Computed values

We ran r2SCAN+rVV10 on monoclinic (P21/c) Hf0.5Zr0.5O2 with La on 12.5% of the cation sites, Ge on 6.25% of the cation sites and compensating vacancies on 3.12% of the O sites (stress-free, one quasi-random Hf13Zr13La4Ge2O62 cell) and found that its effective coordination number of La is 6.3, its mean bond length of La is 2.391 Å, its effective coordination number of Hf is 6.5, its mean bond length of Hf is 2.122 Å, its effective coordination number of Zr is 6.4 and its mean bond length of Zr is 2.136 Å.
We ran r2SCAN+rVV10 on (La, Ta):HfO₂, antipolar orthorhombic Pbca, La/(all cations) = 12.5%, Ta/(all cations) = 12.5% (zero pressure, one Hf₂₄La₄Ta₄O₆₄ SQS) and found that its effective coordination number of La is 6.8, its mean bond length of La is 2.366 Å, its effective coordination number of Hf is 6.7, its mean bond length of Hf is 2.141 Å, its effective coordination number of Ta is 6.5 and its mean bond length of Ta is 2.045 Å.
When Hf₀.₅Zr₀.₅O₂ (polar orthorhombic, Pca2_1) co-doped with La on 3.12% and Sc on 3.12% of cation sites, with charge-compensating vacancies on 1.56% of the O sublattice (zero pressure, one Hf₁₅Zr₁₅LaScO₆₃ SQS) is calculated with r2SCAN+rVV10, the effective coordination number of La is 6.4, the mean bond length of La is 2.397 Å, the effective coordination number of Hf is 6.7, the mean bond length of Hf is 2.129 Å, the effective coordination number of Zr is 6.6 and the mean bond length of Zr is 2.143 Å.
We ran r2SCAN+rVV10 on monoclinic (P21/c) ZrO2 with La on 6.25% of the cation sites and compensating vacancies on 1.56% of the O sites (clamped to the polar phase's (001) plane at -3% biaxial strain, in its own lowest orientation, one quasi-random Zr30La2O63 cell) and found that its effective coordination number of La is 5.9, its mean bond length of La is 2.343 Å, its effective coordination number of Zr is 6.5, its mean bond length of Zr is 2.116 Å, its effective coordination number of O is 3.3 and its mean bond length of O is 2.120 Å.
We ran r2SCAN+rVV10 on lanthanum-doped Hf₀.₅Zr₀.₅O₂ in the polar Pca2_1 phase, La on 6.25% of cation sites with compensating V_O on 1.56% of O sites ((111)-oriented film at +1% biaxial strain, single Hf₁₅Zr₁₅La₂O₆₃ special quasirandom structure) and found that its effective coordination number of La is 6.6, its mean bond length of La is 2.402 Å, its effective coordination number of Hf is 6.7, its mean bond length of Hf is 2.138 Å, its effective coordination number of Zr is 6.5 and its mean bond length of Zr is 2.146 Å.
When t-phase (P42/nmc) Hf₀.₅Zr₀.₅O₂ with La and Ge dopants on 6.25% and 3.12% of the cation sites and compensating vacancies on 1.56% of the O sublattice (zero pressure, one Zr₁₅Hf₁₄La₂GeO₆₃ SQS) is calculated with r2SCAN+rVV10, the effective coordination number of La is 7.8, the mean bond length of La is 2.428 Å, the effective coordination number of Hf is 6.7, the mean bond length of Hf is 2.142 Å, the effective coordination number of Zr is 6.5 and the mean bond length of Zr is 2.145 Å.
When La-doped m-Hf₀.₅Zr₀.₅O₂ (P21/c), 12.5 cat% La, with 3.12% compensating O vacancies (in-plane lattice fixed to the polar phase's (001) plane at 0% biaxial strain, most stable orientation of this phase, one Hf₁₄Zr₁₄La₄O₆₂ special quasirandom structure) is calculated with r2SCAN+rVV10, the effective coordination number of La is 6.6, the mean bond length of La is 2.394 Å, the effective coordination number of Hf is 6.4, the mean bond length of Hf is 2.120 Å, the effective coordination number of Zr is 6.5 and the mean bond length of Zr is 2.137 Å.
When rutile-type TiO₂ with 2 substitutional La on the Ti sublattice and 1 vacancy on the O sublattice per 8-formula-unit cell (lowest-energy arrangement considered, (110) film with in-plane lattice parameters fixed to those of SnO₂, SG P1) is calculated with r2SCAN+rVV10 (remark: not checked against measurements; the rutile cell is probably only metastable; the rutile cell is partly reconstructed; for one orientation of the dopants), the effective coordination number of La is 6.2, the largest displacement of La from its ideal site is 0.72 Å and the largest displacement of O from its ideal site is 0.90 Å.
We ran r2SCAN+rVV10 on polar orthorhombic (Pca21) Hf0.5Zr0.5O2 with La on 6.25% of the cation sites, Al on 6.25% of the cation sites and compensating vacancies on 3.12% of the O sites (stress-free, one quasi-random Hf14Zr14La2Al2O62 cell) (remark: the polar phase is strongly distorted) and found that its effective coordination number of La is 7.2, its mean bond length of La is 2.423 Å, its effective coordination number of Hf is 6.4, its mean bond length of Hf is 2.121 Å, its effective coordination number of Zr is 6.3 and its mean bond length of Zr is 2.130 Å.
When La-doped, O-deficient tetragonal HfO₂ (P42/nmc) with La on 6.25% of cation sites and compensating vacancies on 1.56% of O sites (in-plane lattice fixed to the polar phase's (111) plane at +1% biaxial strain, most stable orientation of this phase, one Hf₃₀La₂O₆₃ special quasirandom structure) is calculated with r2SCAN+rVV10 (remark: the tetragonal cell is distorted, and is tetragonal only on average), the effective coordination number of La is 7.7, the mean bond length of La is 2.445 Å, the effective coordination number of Hf is 6.6, the mean bond length of Hf is 2.133 Å, the effective coordination number of O is 3.3 and the mean bond length of O is 2.143 Å.
We ran r2SCAN+rVV10 on Hf₀.₅Zr₀.₅O₂ (polar orthorhombic, Pca2_1) co-doped with La on 6.25% and Ga on 6.25% of cation sites, with charge-compensating vacancies on 3.12% of the O sublattice (zero pressure, one Hf₁₄Zr₁₄La₂Ga₂O₆₂ SQS) and found that its effective coordination number of La is 6.7, its mean bond length of La is 2.418 Å, its effective coordination number of Hf is 6.6, its mean bond length of Hf is 2.124 Å, its effective coordination number of Zr is 6.6 and its mean bond length of Zr is 2.142 Å.
We ran r2SCAN+rVV10 on La-doped m-ZrO₂ (P21/c), 12.5 cat% La, with 3.12% compensating O vacancies (in-plane lattice fixed to the polar phase's (111) plane at +2% biaxial strain, most stable orientation of this phase, one Zr₂₈La₄O₆₂ special quasirandom structure) and found that its effective coordination number of La is 6.6, its mean bond length of La is 2.402 Å, its effective coordination number of Zr is 6.4, its mean bond length of Zr is 2.136 Å, its effective coordination number of O is 3.2 and its mean bond length of O is 2.147 Å.
We ran r2SCAN+rVV10 on La,F-codoped polar orthorhombic HfO₂ (Pca2₁) with La on 12.5% of cation sites and F on 6.25% of anion sites (zero pressure, one Hf₂₈La₄O₆₀F₄ SQS) and found that its effective coordination number of La is 7.1, its mean bond length of La is 2.400 Å, its effective coordination number of Hf is 6.7, its mean bond length of Hf is 2.133 Å, its effective coordination number of O is 3.3 and its mean bond length of O is 2.144 Å.
When antipolar orthorhombic (Pbca) ZrO2 with La on 6.25% of the cation sites, Y on 6.25% of the cation sites and compensating vacancies on 3.12% of the O sites (stress-free, one quasi-random Zr28La2Y2O62 cell) is calculated with r2SCAN+rVV10, the effective coordination number of La is 6.5, the mean bond length of La is 2.398 Å, the effective coordination number of Zr is 6.6, the mean bond length of Zr is 2.144 Å, the effective coordination number of Y is 6.6 and the mean bond length of Y is 2.286 Å.
We ran r2SCAN+rVV10 on perovskite-phase SrTiO₃ with La occupying 1 of the Sr sites and Ga occupying 1 of the Ti sites in 8 formula units (one special quasirandom structure, stress-free, space group P1) (remark: not checked against measurements; its symmetry isn't settled) and found that its effective coordination number of La is 11.0, its largest displacement of La from its ideal site is 0.08 Å, its mean bond length of Ti is 1.949 Å, its shortest bond of Ti is 1.907 Å, its effective coordination number of Ti is 6 and its largest displacement of Ti from its ideal site is 0.04 Å.
We ran r2SCAN+rVV10 on vacancy-compensated antipolar Pbca-Hf₀.₅Zr₀.₅O₂ (12.5 cation% La, 6.25 cation% Ti, 3.12% of O sites vacant) (zero pressure, one Hf₁₃Zr₁₃La₄Ti₂O₆₂ SQS) and found that its effective coordination number of La is 7.2, its mean bond length of La is 2.436 Å, its effective coordination number of Hf is 6.6, its mean bond length of Hf is 2.127 Å, its effective coordination number of Zr is 6.5 and its mean bond length of Zr is 2.139 Å.